Computed values

compound  symmetry  theory  reflectance at a wavelength of 450 nm [%]  reflectance at a wavelength of 550 nm [%]  reflectance at a wavelength of 633 nm [%]  reflectance at a wavelength of 650 nm [%]
LaTi2Rh2  I4/mmm, no. 139  r²SCAN  46  51  54  53